Compound & Case & Theory & Remark & Share of the conduction band edge on Cu [%] & Spin splitting of the conduction band edge (minority minus majority) [eV] \\
\hline
Cu-substituted ZnTe (F-43m, 3.12% Cu occupancy on the Zn site, 5.6×10²⁰ cm⁻³) & periodically arranged neutral impurities, cell dimensions from r2SCAN+rVV10 for the undoped crystal, no spin-orbit interaction & TASK on r²SCAN geometries & not checked against measurements & 0.4 & 0.000 \\